Computed values

crystal & space group & case & functional & result \\
\hline
(2×1)-reconstructed Si(100) surface with each dimer capped by one OH and one H and all OH on the same side of the row & - & band of the Si-O stretch of OH bonded to Si (2 modes per cell) at the reacting site before the step O-H* + Hf(NEtMe)4 → O-Hf(NEtMe)3* + HNEtMe, computational cell 1.2 nm² in area & rev-vdW-DF2 & harmonic wavenumber (intensity-weighted mean) 783 cm-1 \\
quartz (SiO$_{2}$) & P3$_{2}$21 & complex of carbon at the oxygen position and hydrogen at an interstitial site (C$_{\mathrm{O}}$–H$_{\mathrm{i}}$), charge -1, C1 symmetry, local vibrational mode: the highest of 2, mainly a stretch of C-H & r²SCAN & harmonic wavenumber 3188 cm-1; harmonic wavenumber (D in place of the defect's H) 2338 cm-1; harmonic wavenumber (¹³C in place of ¹²C at the defect's C) 3180 cm-1 \\